Simulation summary

Compound & Symmetry & System & Functional & Result \\
\hline
O4TiW & P21 & (001) facet, film thickness 5.1 Å & DFT (r2SCAN) & ionization energy 6.32 eV \\
Cd4HgSTe4 & R3m & (11-20) facet, film thickness 9.0 Å & EV93 & electron affinity 3.52 eV \\